Calculated properties

According to DFT-HSE06, the complex formed by a H interstitial defect and a H interstitial defect (H_i–H_i) in diamond cubic Si (space group Fd-3m) (ground-state configuration in each charge state) has a formation energy relative to the unstrained crystal at -1.5% hydrostatic volume strain, defect charge 0 of 45 meV, a formation energy relative to the unstrained crystal at +1.5% hydrostatic volume strain, defect charge 0 of -44 meV, a strain-induced change in formation energy of the defect in charge state 0, most favourable orientation, (001) biaxial strain of -2% of 74 meV, a strain-induced change in formation energy of the defect in charge state 0, most favourable orientation, (001) biaxial strain of +2% of -77 meV, a change in defect formation energy at -1% strain under uniaxial stress along [110] for charge state 0, most favorable orientation of 16 meV and a change in defect formation energy at +1% strain under uniaxial stress along [110] for charge state 0, most favorable orientation of -19 meV.
At the DFT-HSE06 level, a vacancy of Hf in HfSiO4 (space group I41/amd) (in its lowest form at each charge) (remark: not checked against measurements) shows a formation energy relative to the unstrained crystal at -1.5% hydrostatic volume strain, defect charge 0 of 52 meV, a formation energy relative to the unstrained crystal at +1.5% hydrostatic volume strain, defect charge 0 of -118 meV, a change in defect formation energy at -2% biaxial strain in the (001) plane for charge state 0 of -165 meV, a change in defect formation energy at +2% biaxial strain in the (001) plane for charge state 0 of -233 meV, a change in defect formation energy at -1% strain under uniaxial stress along [100] for charge state 0, most favorable orientation of -17 meV and a change in defect formation energy at +1% strain under uniaxial stress along [100] for charge state 0, most favorable orientation of -31 meV.
At the RPBE level, Cd on Co's site in hcp Co (space group P63/mmc) (remark: this method missed its lab check) shows a formation energy change ΔE_form for a -1.5% hydrostatic change in cell volume of 163 meV, a formation energy change ΔE_form for a +1.5% hydrostatic change in cell volume of -158 meV, an E_f(ε) − E_f(0) for biaxial strain ε = -2% in the (001) plane of 312 meV, an E_f(ε) − E_f(0) for biaxial strain ε = +2% in the (001) plane of -304 meV, a ΔEf at -1% strain under uniaxial stress along [100] of 42 meV and a ΔEf at +1% strain under uniaxial stress along [100] of -43 meV.
At the DFT-HSE06 level, the complex formed by O substituting for N and a N vacancy (ON–VN) in wurtzite GaN (ground-state configuration in each charge state) (remark: not checked against measurements) shows a change in defect formation energy at -1.5% volumetric strain under hydrostatic deformation, charge state +1, Fermi level at the VBM of -23 meV, a change in defect formation energy at +1.5% volumetric strain under hydrostatic deformation, charge state +1, Fermi level at the VBM of 8 meV, a strain-induced shift in formation energy under -2% in-plane biaxial strain on (001), q = +1, EF = E_VBM of -132 meV, a strain-induced shift in formation energy under +2% in-plane biaxial strain on (001), q = +1, EF = E_VBM of 36 meV, a formation energy at -1% strain under [100] uniaxial stress relative to the unstrained crystal, charge state +1, energetically most favourable orientation, Fermi level at the valence band maximum of -4 meV and a formation energy at +1% strain under [100] uniaxial stress relative to the unstrained crystal, charge state +1, energetically most favourable orientation, Fermi level at the valence band maximum of 12 meV.
According to DFT-HSE06, O on a lattice site (OGe) in Ge-I (ground-state configuration in each charge state) has a change in defect formation energy at -1.5% volumetric strain under hydrostatic deformation, charge state -2, Fermi level at the VBM of -64 meV, a change in defect formation energy at +1.5% volumetric strain under hydrostatic deformation, charge state -2, Fermi level at the VBM of 50 meV, a formation energy shift for q = -2 at EF = EV under -2% in-plane biaxial strain on (001), energetically preferred orientation of -564 meV, a formation energy shift for q = -2 at EF = EV under +2% in-plane biaxial strain on (001), energetically preferred orientation of -411 meV, a formation energy at -1% strain under [110] uniaxial stress relative to the unstrained crystal, charge state -2, energetically most favourable orientation, Fermi level at the valence band maximum of -292 meV and a formation energy at +1% strain under [110] uniaxial stress relative to the unstrained crystal, charge state -2, energetically most favourable orientation, Fermi level at the valence band maximum of -95 meV.
At the DFT-HSE06 level, the complex formed by a H interstitial defect and a H interstitial defect (H_i–H_i) in Cu2O (space group Pn-3m) (ground-state configuration in each charge state) (remark: not checked against measurements) shows a formation energy relative to the unstrained crystal at -1.5% hydrostatic volume strain, defect charge 0 of 152 meV, a formation energy relative to the unstrained crystal at +1.5% hydrostatic volume strain, defect charge 0 of -184 meV, a strain-induced change in formation energy of the defect in charge state 0, most favourable orientation, (001) biaxial strain of -2% of -48 meV, a strain-induced change in formation energy of the defect in charge state 0, most favourable orientation, (001) biaxial strain of +2% of -133 meV, a change in defect formation energy at -1% strain under uniaxial stress along [110] for charge state 0, most favorable orientation of -24 meV and a change in defect formation energy at +1% strain under uniaxial stress along [110] for charge state 0, most favorable orientation of -53 meV.
According to DFT-HSE06, Co substituting for B (CoB) in c-BN (ground-state configuration in each charge state) (remark: not checked against measurements) has a change in defect formation energy at -1.5% volumetric strain under hydrostatic deformation, charge state -1, Fermi level at the VBM of 377 meV, a change in defect formation energy at +1.5% volumetric strain under hydrostatic deformation, charge state -1, Fermi level at the VBM of -368 meV, a formation energy shift for q = -1 at EF = EV under -2% in-plane biaxial strain on (001), energetically preferred orientation of 666 meV, a formation energy shift for q = -1 at EF = EV under +2% in-plane biaxial strain on (001), energetically preferred orientation of -958 meV, a formation energy at -1% strain under [110] uniaxial stress relative to the unstrained crystal, charge state -1, energetically most favourable orientation, Fermi level at the valence band maximum of 141 meV and a formation energy at +1% strain under [110] uniaxial stress relative to the unstrained crystal, charge state -1, energetically most favourable orientation, Fermi level at the valence band maximum of -244 meV.
At the DFT-HSE06 level, the complex formed by P substituting for Si and a F interstitial defect (P_Si–F_i) in 4H-SiC (ground-state configuration in each charge state) (remark: the pair may not be bound; not checked against measurements) shows a change in defect formation energy at -1.5% volumetric strain under hydrostatic deformation, charge state +2, Fermi level at the VBM of 166 meV, a change in defect formation energy at +1.5% volumetric strain under hydrostatic deformation, charge state +2, Fermi level at the VBM of -161 meV, a strain-induced shift in formation energy under -2% in-plane biaxial strain on (001), q = +2, EF = E_VBM of 152 meV, a strain-induced shift in formation energy under +2% in-plane biaxial strain on (001), q = +2, EF = E_VBM of 182 meV, a formation energy at -1% strain under [100] uniaxial stress relative to the unstrained crystal, charge state +2, energetically most favourable orientation, Fermi level at the valence band maximum of 132 meV and a formation energy at +1% strain under [100] uniaxial stress relative to the unstrained crystal, charge state +2, energetically most favourable orientation, Fermi level at the valence band maximum of 70 meV.
According to DFT-HSE06, the complex formed by B substituting for Al and Mg substituting for Al (BAl–MgAl) in wurtzite AlN (ground-state configuration in each charge state) (remark: not checked against measurements) has a change in defect formation energy at -1.5% volumetric strain under hydrostatic deformation, charge state -1, Fermi level at the VBM of -110 meV, a change in defect formation energy at +1.5% volumetric strain under hydrostatic deformation, charge state -1, Fermi level at the VBM of 102 meV, a strain-induced shift in formation energy under -2% in-plane biaxial strain on (001), q = -1, EF = E_VBM of -18 meV, a strain-induced shift in formation energy under +2% in-plane biaxial strain on (001), q = -1, EF = E_VBM of -52 meV, a formation energy at -1% strain under [100] uniaxial stress relative to the unstrained crystal, charge state -1, energetically most favourable orientation, Fermi level at the valence band maximum of -6 meV and a formation energy at +1% strain under [100] uniaxial stress relative to the unstrained crystal, charge state -1, energetically most favourable orientation, Fermi level at the valence band maximum of -23 meV.
At the DFT-HSE06 level, P substituting for Si (PSi) in sinoite (Si2N2O) (ground-state configuration in each charge state) (remark: not checked against measurements) shows a change in defect formation energy at -1.5% volumetric strain under hydrostatic deformation, charge state +1, Fermi level at the VBM of -105 meV, a change in defect formation energy at +1.5% volumetric strain under hydrostatic deformation, charge state +1, Fermi level at the VBM of 99 meV, a strain-induced shift in formation energy under -2% in-plane biaxial strain on (001), q = +1, EF = E_VBM of -258 meV, a strain-induced shift in formation energy under +2% in-plane biaxial strain on (001), q = +1, EF = E_VBM of 215 meV, a formation energy change ΔE_form at the VBM for defect charge +1 (uniaxial stress ∥ [100], -1% strain) of -57 meV and a formation energy change ΔE_form at the VBM for defect charge +1 (uniaxial stress ∥ [100], +1% strain) of 58 meV.
At the DFT-HSE06 level, a vacancy of O next to a vacancy of O in alpha-Al2O3 (space group R-3c) (in its lowest form at each charge) (remark: not checked against measurements) shows a formation energy relative to the unstrained crystal at -1.5% hydrostatic volume strain, defect charge 0 of -56 meV, a formation energy relative to the unstrained crystal at +1.5% hydrostatic volume strain, defect charge 0 of 42 meV, a change in defect formation energy at -2% biaxial strain in the (001) plane for charge state 0 of -178 meV, a change in defect formation energy at +2% biaxial strain in the (001) plane for charge state 0 of 85 meV, a change in defect formation energy at -1% strain under uniaxial stress along [100] for charge state 0, most favorable orientation of -49 meV and a change in defect formation energy at +1% strain under uniaxial stress along [100] for charge state 0, most favorable orientation of -9 meV.
According to DFT-PBEsol, P on Ru's site in hcp Ru (space group P63/mmc) (remark: this method missed its lab check) has a formation energy change ΔE_form for a -1.5% hydrostatic change in cell volume of -50 meV, a formation energy change ΔE_form for a +1.5% hydrostatic change in cell volume of 43 meV, an E_f(ε) − E_f(0) for biaxial strain ε = -2% in the (001) plane of -149 meV, an E_f(ε) − E_f(0) for biaxial strain ε = +2% in the (001) plane of 34 meV, a ΔEf at -1% strain under uniaxial stress along [100] of -25 meV and a ΔEf at +1% strain under uniaxial stress along [100] of 11 meV.
According to DFT-PBEsol, Cu substituting for Ti (CuTi) in rock-salt TiN (space group Fm-3m) (remark: not checked against measurements) has a formation energy change ΔE_form for a -1.5% hydrostatic change in cell volume of 10 meV, a formation energy change ΔE_form for a +1.5% hydrostatic change in cell volume of -14 meV, an E_f(ε) − E_f(0) for biaxial strain ε = -2% in the (001) plane of -19 meV, an E_f(ε) − E_f(0) for biaxial strain ε = +2% in the (001) plane of -75 meV, a ΔEf at -1% strain under uniaxial stress along [100] of -1 meV and a ΔEf at +1% strain under uniaxial stress along [100] of -14 meV.
According to DFT-PBEsol, P substituting for Ta (PTa) in θ-TaN (space group P-6m2) (remark: not checked against measurements) has a formation energy change ΔE_form for a -1.5% hydrostatic change in cell volume of -28 meV, a formation energy change ΔE_form for a +1.5% hydrostatic change in cell volume of 5 meV, an E_f(ε) − E_f(0) for biaxial strain ε = -2% in the (001) plane of -216 meV, an E_f(ε) − E_f(0) for biaxial strain ε = +2% in the (001) plane of -49 meV, a formation enthalpy change with uniaxial loading along [100] to -1% strain, for the preferred defect orientation of -35 meV and a formation enthalpy change with uniaxial loading along [100] to +1% strain, for the preferred defect orientation of -6 meV.
According to DFT-HSE06, Pb substituting for Mg (PbMg) in B1 MgO (ground-state configuration in each charge state) (remark: not checked against measurements) has a change in defect formation energy at -1.5% volumetric strain under hydrostatic deformation, charge state +2, Fermi level at the VBM of 204 meV, a change in defect formation energy at +1.5% volumetric strain under hydrostatic deformation, charge state +2, Fermi level at the VBM of -196 meV, a strain-induced shift in formation energy under -2% in-plane biaxial strain on (001), q = +2, EF = E_VBM of 497 meV, a strain-induced shift in formation energy under +2% in-plane biaxial strain on (001), q = +2, EF = E_VBM of -284 meV, a formation energy change ΔE_form at the VBM for defect charge +2 (uniaxial stress ∥ [110], -1% strain) of 154 meV and a formation energy change ΔE_form at the VBM for defect charge +2 (uniaxial stress ∥ [110], +1% strain) of 5 meV.
At the DFT-HSE06 level, a F interstitial defect (F_i) in m-ZrO2 (ground-state configuration in each charge state) (remark: not checked against measurements) shows a change in defect formation energy at -1.5% volumetric strain under hydrostatic deformation, charge state -1, Fermi level at the VBM of 53 meV, a change in defect formation energy at +1.5% volumetric strain under hydrostatic deformation, charge state -1, Fermi level at the VBM of -31 meV, a strain-induced shift in formation energy under -2% in-plane biaxial strain on (001), q = -1, EF = E_VBM of 103 meV, a formation energy change ΔE_form at the VBM for defect charge -1 (uniaxial stress ∥ [100], -1% strain) of 2 meV and a formation energy change ΔE_form at the VBM for defect charge -1 (uniaxial stress ∥ [100], +1% strain) of -13 meV.